crystal	symmetry	case	theory	result
Ti2Y2GeSi	P4mm, No. 99	point defect Al_Ge, 1 in 4	DFT (LDA)	density of states within about 0.4 eV of the Fermi level 1.117 states/eV per atom
NbTaZr2Hf2N6	C2, No. 5	-	revPBE	density of states within about 0.4 eV of the Fermi level 0.333 states/eV per atom
Pd2PtIrSi4	Pm, No. 6	neutral point defect Va_Ir, 32-atom cell	r2SCAN+rVV10	density of states within about 0.4 eV of the Fermi level 0.208 states/eV per atom
iron hemiboride	I4/mcm, No. 140	point defect Mn_Fe, 6.25% Mn	DFT (PBEsol)	density of states within about 0.4 eV of the Fermi level 0.903 states/eV per atom; spin polarisation near the Fermi level -0.87 %; net spin moment of the cell 24.29 μB; largest spin moment on one atom 1.696 μB
eta-Hf3N2	R-3m, No. 166	neutral point defect Hf_i, 35-atom cell	DFT (PBE)	density of states within about 0.4 eV of the Fermi level 0.361 states/eV per atom
Si2CGe	P3m1, No. 156	neutral point defect Cu_i, 32-atom cell	GFN1-xTB (tight binding)	density of states within about 0.4 eV of the Fermi level 0.159 states/eV per atom
Pd3Pt2NiSi3	Amm2, No. 38	-	DFT (r2SCAN)	density of states within about 0.4 eV of the Fermi level 0.217 states/eV per atom; energy of mixing from PtPdSi and NiPdSi in the Amm2 structure -30.41 meV/atom
HgLa	P4/mmm, No. 123	under +3% of biaxial strain in the (001) plane	DFT (LDA)	density of states within about 0.4 eV of the Fermi level 1.077 states/eV per atom